First-principles data

gaseous CuFCl (name: chlorofluorocopper) was studied in B2GP-PLYP-D3(BJ)//ωB97X-D3(BJ), where its vertical ionization energy equals 11.87 eV.

CH3O/Al3Sc(111), Al/Sc-terminated surface (1.16 nm² cell) was studied in rev-vdW-DF2 (remark: the surface itself rearranges; at best metastable in rev-vdW-DF2; may be far too high, as forms that rebuild the surface were set aside), where its work function (12.1 per nm²) equals 2.24 eV and its mean Bader charge per adsorbate (12.1 per nm²) equals -0.88 e.

I loss from cyclo[CH(SiI3)CHCHCHCH]* to the surface, giving cyclo[CH(SiI2)CHCHCHCH]* + I*, on Ni/Si-terminated NiSi(111) was studied in RPBE//rev-vdW-DF2, where its activation barrier from the adsorbed reactant equals 0.47 eV and its energy of the transition state relative to the gas-phase reactant equals -0.05 eV.

the gas-phase dissociation AlH(nBu) → AlH + nBu was studied in CCSD(T)//ωB97X-D3(BJ) (remark: not checked against measurements), where its bond dissociation energy at 0 K equals 1.74 eV.

Within DD-r²SCAN, Li on the Zn site paired with W on the In site in IGZO (InGaZnO4) in No. 10 (with its cations ordered, in its lowest form at each charge) (remark: not checked against measurements) is found to have a transition level above valence band (+1/0) of 3.41 eV, a pressure coefficient of the transition level's height above the valence band (+1/0) of -13 meV/GPa and a pressure coefficient of the transition level's depth below the conduction band (+1/0) of 36 meV/GPa.

NH2 on Ru(0001) with 7.9 preadsorbed O atoms per nm² (1.02 nm² cell) was studied in rev-vdW-DF2, where its shortest bond from adsorbate N to surface Ru equals 2.08 Å and its longest N-H bond length within the adsorbate equals 1.03 Å.

Within RPA on r²SCAN's orbitals, an additional lithium atom in the amorphous Zr2Al2O7 matrix (charge +1, mean over cells) (remark: not checked against measurements; a learned potential made the glass; from 1 of 2 cells) is found to have a change from r2SCAN in the barrier to migrate 10 Å from its lowest site of 0.28 eV.

Within rev-vdW-DF2, the reaction Ni(dmap)2* → Ni(CH3N(CH2)CH2CH(CH3)O)(dmap)* + H* on Ni-terminated δ-Ni2Si(100) (axes b < a < c) (dmap: 1-dimethylamino-2-propoxide) (remark: this method missed its lab check) is found to have an activation barrier from the adsorbed reactant of 1.11 eV and an energy of the transition state relative to the gas-phase reactant of -1.53 eV.